First-principles data

| Crystal | Symmetry | Method | Result |
|---|---|---|---|
| C13H12ClCuN9S | Cmc21 | r2SCAN+rVV10 | Bader volume averaged over Cu sites 10.6 Å³; Bader volume averaged over C sites 9.0 Å³; Bader volume averaged over N sites 13.8 Å³; Bader volume averaged over H sites 4.7 Å³; Bader volume averaged over S sites 31.5 Å³; Bader volume averaged over Cl sites 34.1 Å³ |
| Ti5IrZn2 | I4/mmm | r²SCAN | Bader volume averaged over Ti sites 11.7 Å³; Bader volume averaged over Ir sites 28.1 Å³; Bader volume averaged over Zn sites 18.7 Å³ |
| La2Pd3Ga4Ge | P-4m2 | r²SCAN | Bader volume averaged over La sites 22.2 Å³; Bader volume averaged over Pd sites 22.1 Å³; Bader volume averaged over Ga sites 16.5 Å³; Bader volume averaged over Ge sites 21.1 Å³ |
| ordered Rb0.25K0.25Na0.5Li3SiO4 | I4/m | r²SCAN | Bader volume averaged over Rb sites 23.2 Å³; Bader volume averaged over K sites 16.1 Å³; Bader volume averaged over Na sites 8.0 Å³; Bader volume averaged over Li sites 3.0 Å³; Bader volume averaged over Si sites 2.8 Å³; Bader volume averaged over O sites 17.2 Å³ |
| FrAlPo2 | C2/c | r2SCAN+rVV10 | Bader volume averaged over Fr sites 46.6 Å³; Bader volume averaged over Al sites 10.1 Å³; Bader volume averaged over Po sites 58.0 Å³ |
| CsMg(NH)(NH2) | Pnma | r²SCAN | Bader volume averaged over Cs sites 35.0 Å³; Bader volume averaged over Mg sites 5.7 Å³; Bader volume averaged over N sites 21.2 Å³; Bader volume averaged over H sites 4.8 Å³ |
| NiRuAs4 | P2/m | r²SCAN | Bader volume averaged over Ni sites 11.4 Å³; Bader volume averaged over Ru sites 15.8 Å³; Bader volume averaged over As sites 18.2 Å³ |
| ordered Ba0.5Ca0.5CuSi | P-3m1 | r²SCAN | Bader volume averaged over Ba sites 27.5 Å³; Bader volume averaged over Ca sites 14.1 Å³; Bader volume averaged over Cu sites 20.2 Å³; Bader volume averaged over Si sites 26.4 Å³ |
| LiInI2 | Pnma | r2SCAN+rVV10 | Bader volume averaged over Li sites 4.0 Å³; Bader volume averaged over In sites 32.0 Å³; Bader volume averaged over I sites 51.0 Å³ |
| TlTaS4 | C2/c | r2SCAN+rVV10 | Bader volume averaged over Tl sites 30.1 Å³; Bader volume averaged over Ta sites 12.5 Å³; Bader volume averaged over S sites 27.3 Å³ |
| ZrCuAgIn | F-43m | r²SCAN | Bader volume averaged over Zr sites 15.0 Å³; Bader volume averaged over Cu sites 16.8 Å³; Bader volume averaged over Ag sites 20.1 Å³; Bader volume averaged over In sites 19.6 Å³ |
| Y3Ir2PtZn3 | P-62m | r²SCAN | Bader volume averaged over Y sites 14.6 Å³; Bader volume averaged over Ir sites 27.8 Å³; Bader volume averaged over Pt sites 25.2 Å³; Bader volume averaged over Zn sites 15.6 Å³ |